DFT results

r²SCAN run on monoclinic HfO2 (P21/c, monoclinic), N at an interstitial site, charge +3, atom: N with 2 O at 1.28 to 1.29 Å and 3 Hf at 2.45 to 2.95 Å, part of the defect finished: N Bader charge q (ground state) = 0.54 e
r²SCAN run on hexagonal Zr (P63/mmc, hexagonal), one nitrogen atom captured by a single vacancy, nitrogen with 5 Zr in its first coordination shell finished: q_Bader(N) = -1.84 e, QTAIM atomic basin volume of N = 13.7 Å3
r2SCAN on r2SCAN+rVV10 geometries run on α-cristobalite SiO2(101) with 4.9 Q³ silanols/nm², N atom (in C4H12NSi; bonded to 2 C and Si; accepting an H bond from O) of the adsorbed product of the step O-H* + SiMe2(NMe2)2 → O-SiMe2(NMe2)* + HNMe2, surface coverage 0.61 nm⁻² (remark: the product may have lower forms) finished: ground-state QTAIM charge of N = -1.51 e, QTAIM charge of N in the presence of the core hole, including the hole's charge = -1.31 e, adsorbate Bader electron gain in the core-hole state (overstates charge transfer) = 0.13
r²SCAN run on beta-Si3N4, B-H pair (B_{Si}–H_{i}), defect charge of 0 finished: Bader partial charge q on one nitrogen atom lying 1.5 Å from the defect center = -2.27 e, Bader partial charge q on one nitrogen atom lying 1.6 Å from the defect center = -2.00 e, Bader partial charge q on one nitrogen atom lying 1.9 Å from the defect center = -2.28 e, Bader partial charge q on one nitrogen atom lying 2.2 Å from the defect center = -2.27 e, Bader partial charge q on one silicon atom lying 2.4 Å from the defect center = 3.07 e, Bader partial charge q on one nitrogen atom lying 2.8 Å from the defect center = -2.30 e
r²SCAN run on Si2N2O (Cmc21), C on N's site next to P on Si's site, charge 0 finished: Bader partial charge q on one nitrogen atom lying 3.1 Å from the defect center = -2.31 e, Bader partial charge q on one oxygen atom lying 3.2 Å from the defect center = -1.64 e, Bader partial charge q on one silicon atom lying 3.4 Å from the defect center = 3.12 e, average partial charge from Bader analysis of 2 nitrogen atoms 3.6 Å away from the defect center = -2.31 e, average partial charge from Bader analysis of 2 silicon atoms 3.6 Å away from the defect center = 3.13 e
r²SCAN run on GaN, substitutional Be on the Ga site, charge -1, atom: N with 1 Be at 1.83 Å and 3 Ga at 1.93 Å, 1.8 Å from the defect finished: N Bader charge q (ground state) = -1.73 e, change in N Bader charge relative to the perfect crystal = -0.12 e
r2SCAN on r2SCAN+rVV10 geometries run on Al2O3(0001) (α phase, clean surface), N atom (bonded to 2 C and Si, and to Al of the surface; one of 2 alike) of intact adsorbed SiMe2(NMe2)2, surface coverage 0.73 nm⁻² (remark: at best metastable, as a reacted form is lower) finished: ground-state QTAIM charge of N = -1.53 e, QTAIM charge of N in the presence of the core hole, including the hole's charge = -1.35 e, adsorbate Bader electron gain in the core-hole state (overstates charge transfer) = 0.12
r2SCAN on r2SCAN+rVV10 geometries run on gaseous tetrakis(dimethylamido)hafnium (Hf(NMe2)4), N atom (bonded to 2 C and Hf; one of 4 alike), free molecule finished: ground-state QTAIM charge of N = -1.32 e, QTAIM charge of N in the presence of the core hole, including the hole's charge = -1.20 e
r²SCAN run on c-BN, vacant N site, charge +3, atom: N with 4 B at 1.46 to 1.64 Å, 2.5 Å from the defect finished: N Bader charge q (ground state) = -2.19 e, change in N Bader charge relative to the perfect crystal = 0.00 e
r2SCAN on r2SCAN+rVV10 geometries run on Ru(0001) with 1 ML of H in fcc sites, N atom (bonded to 2 C and Hf; N-C 1.45 Å, N-Hf 2.05 Å; one of 2 alike) of intact adsorbed Hf(NMe2)4, surface coverage 0.99 nm⁻² (remark: partly dissociated, with a bond stretched by over 18%; a bond of the surface opens) finished: ground-state QTAIM charge of N = -1.27 e
r²SCAN run on AlN, substitutional Ir on the Al site, defect charge of +2 finished: average partial charge from Bader analysis of 3 nitrogen atoms 1.9 Å away from the defect center = -1.76 e, Bader partial charge q on one nitrogen atom lying 2.0 Å from the defect center = -1.84 e, Bader partial charge q on one nitrogen atom lying 2.8 Å from the defect center = -2.32 e, average partial charge from Bader analysis of 3 aluminum atoms 3.0 Å away from the defect center = 2.40 e, average partial charge from Bader analysis of 6 aluminum atoms 3.2 Å away from the defect center = 2.40 e, Bader partial charge q on one aluminum atom lying 3.3 Å from the defect center = 2.40 e
r2SCAN on r2SCAN+rVV10 geometries run on gaseous 1,1-dimethylhydrazine (Me2NNH2), N atom (bonded to N and 2 C), isolated molecule finished: ground-state QTAIM charge of N = -0.75 e, QTAIM charge of N in the presence of the core hole, including the hole's charge = -0.82 e
r2SCAN on r2SCAN+rVV10 geometries run on clean (110) surface of tungsten, N atom (bonded to C and N, and to W of the surface) of intact adsorbed 1,2,4-triazole, surface coverage 0.88 nm⁻² finished: ground-state QTAIM charge of N = -0.82 e, QTAIM charge of N in the presence of the core hole, including the hole's charge = -0.85 e, adsorbate Bader electron gain in the core-hole state (overstates charge transfer) = 0.78
r²SCAN run on amorphous Ta2O5 capacitor with TiN(001) electrodes and 5.2 excess O atoms per nm², N atom (bonded to 5 Ti at 2.06 to 2.17 Å and 1 Ta at 2.81 Å; in the electrode's outer plane) in a stack (remark: one small model of the interface) finished: ground-state QTAIM charge of N = -1.70 e
r²SCAN run on hexagonal Hf (P63/mmc, hexagonal), one nitrogen atom captured by a single vacancy, nitrogen with 5 Hf in its first coordination shell finished: q_Bader(N) = -1.82 e, QTAIM atomic basin volume of N = 13.0 Å3
r2SCAN on r2SCAN+rVV10 geometries run on bare monoclinic ZrO2(-111), N atom (in C6H18N3Zr; bonded to 2 C and Zr, and to Zr of the surface; N-C 1.46 to 1.47 Å, N-Zr 2.24 Å, N-surface Zr 2.32 Å) of reacted Zr(NMe2)4 (split into C6H18N3Zr (on O and Zr) and C2H6N (on Zr)), coverage 0.75 per nm² (remark: other products may be lower) finished: ground-state QTAIM charge of N = -1.29 e, QTAIM charge of N in the presence of the core hole, including the hole's charge = -1.22 e, adsorbate Bader electron gain in the core-hole state (overstates charge transfer) = 0.25